Calculated properties

ordered Si0.5Sn0.5 (No. 164), under uniaxial strain of +2% in the [11-20] direction, other dimensions fixed
functional: SG4
remark: doubtful: the gap is so narrow that the bands may be crossed or inverted
calculated minimum direct energy gap: 0.044 eV

NbCo2Ge (No. 225)
functional: MACE-MPA-0 (machine-learned potential)
formation energy per atom: -0.21 eV per atom

potassium nickel trichloride (No. 221), cell parameters taken from KHgCl3
functional: SevenNet-l3i5 (machine-learned potential)
G_VRH: 7.22 GPa
VRH Young's modulus: 18.91 GPa
second-order elastic constant C11: 20.35 GPa
second-order elastic constant C12: 14.57 GPa
second-order elastic constant C44: 13.11 GPa
ν_VRH: 0.309

C10H8N2S (No. 2), pressure: 4.5 GPa
functional: HSE06+D3(BJ)
lowest ω_opt(Γ) (< 0 if imaginary): 82.28 1/cm

YInIr2O7 (Imma)
functional: BLYP
calculated VBM–CBM gap: 0.00 eV

NbW3Mo (No. 42), pressure: 4 GPa
functional: r2SCAN
volume: 16.0 Å³ per atom

ZnHgSeTe (No. 156)
functional: Stillinger-Weber (force field)
remark: without LO-TO splitting
maximum zone-center phonon frequency (no LO-TO splitting): 305 1/cm

Ag5FI4 (No. 139)
functional: r2SCAN
remark: doubtful
hole effective mass (harmonic mean over directions): 1.209 m_0

Pt4NiCuGa2 (No. 123)
functional: HSE06
formation energy per atom: -0.55 eV per atom

BaAu3Ga (No. 107)
functional: PBEsol+D3(BJ)
remark: doubtful: it includes the strain energy of another functional's geometry
formation energy per atom: -0.51 eV per atom

SrNiMnGe2 (I-4m2)
functional: MACE-MPA-0 (machine-learned potential)
lowest ω_opt(Γ) (< 0 if imaginary): 83.56 1/cm

carbon disulfide (No. 64)
functional: rVV10
remark: doubtful
electron effective mass: 0.91 m_0

La3AuO6 (No. 10)
functional: GW (G0W0 from r2SCAN)
calculated VBM–CBM gap: 3.65 eV

KTlBr2 (R-3m), on the lattice of KTlI2
functional: N12
bulk modulus K: 5 GPa

Ti2Ir2CoCuAl2 (No. 115), spiral order, spins rotating in 120° steps
functional: r2SCAN
calculated VBM–CBM gap: 0.00 eV

BaSrP2O6 (No. 8)
functional: LDA
remark: doubtful: it includes the strain energy of another functional's geometry
formation energy per atom: -2.72 eV per atom

C7H3F2N (P21/m), at 2 GPa
functional: r2SCAN+D3(BJ)
lowest ω_opt(Γ) (< 0 if imaginary): 48.19 1/cm

calcium orthostannate (No. 55), +3% isotropic strain within the (100) plane
functional: PBEsol
E_strained − E_unstrained: 17.47 meV per atom
average in-plane normal stress (+ tensile, − compressive): 7.060 GPa

ZrS3 (Cmcm), at 4.5 GPa
functional: DD-r2SCANH
calculated VBM–CBM gap: 1.67 eV
experiment: ZrS3 (monoclinic, P21/m) at ambient pressure: optical gap 2.17 eV (single crystal, optical transmission)

Pd2Co3Pt2Ni (No. 119), -1.5% isotropic strain within the (100) plane
functional: EAM (force field)
E_strained − E_unstrained: 3.783 meV per atom
average in-plane normal stress (+ tensile, − compressive): -3.216 GPa

VRh3 (No. 221), +0.8% isotropic strain within the (111) plane
functional: TPSS
average DOS within approximately ±0.2 eV of the Fermi level: 0.599 states/eV per atom
average band velocity magnitude at E_F: 4.787 10⁵ m/s
E_strained − E_unstrained: 3.128 meV per atom
average in-plane normal stress (+ tensile, − compressive): 4.833 GPa

cesium oxide (No. 58)
functional: SCAN
formation energy per atom: -1.10 eV per atom
experiment: Cs2O (R-3m): formation enthalpy -82.7 kcal/mol, or -1.2 eV/atom (298 K)

Hf2ZrVMn2Si4 (Cm), +1.6% uniaxial strain along [010]
functional: r2SCAN
longest Mn bond length in the first coordination shell: 2.387 Å
average lateral strain: -0.537 %

InGa2Se3 (No. 12)
functional: rev-vdW-DF2
electron effective mass: 0.18 m_0

palladium(II) selenide (No. 166), cell parameters taken from PtSe
functional: HISS
calculated VBM–CBM gap: 0.00 eV
experiment: PdSe (B34, P42/m): band gap 0.2 eV (polycrystal, thermal gap, n-type)

ordered KBr0.8I0.2 (No. 12)
functional: r2SCAN
remark: doubtful
hole effective mass (harmonic mean over directions): 1.717 m_0

B2In3N4P (No. 119)
functional: PBEsol
remark: without LO-TO splitting
maximum zone-center phonon frequency (no LO-TO splitting): 802 1/cm

C26H10N4 (No. 2), pressure: 6 GPa
functional: HSE06+D3(BJ)
calculated minimum direct energy gap: 0.821 eV

TiSOCl6 (No. 2), pressure: 1 GPa
functional: r2SCAN+D3(BJ)
volume: 22.7 Å³ per atom

Mg4NiPd2Ag (No. 166)
functional: r2SCAN
average DOS within approximately ±0.2 eV of the Fermi level: 0.414 states/eV per atom

rock-salt yttrium arsenide, cell parameters taken from NpAs
functional: LDA
remark: without LO-TO splitting
maximum zone-center phonon frequency (no LO-TO splitting): 202 1/cm

SrAuAs (No. 187), pressure: 1.5 GPa
functional: r2SCAN
average DOS within approximately ±0.2 eV of the Fermi level: 0.053 states/eV per atom